| formula | space group | system | method | Ir IS vs. Ir metal [mm/s] |
|---|---|---|---|---|
| CaIr<sub>2</sub>Ga<sub>3</sub> | Cmcm | iridium-193 Mössbauer spectra | DFT (r2SCAN) | -0.31 |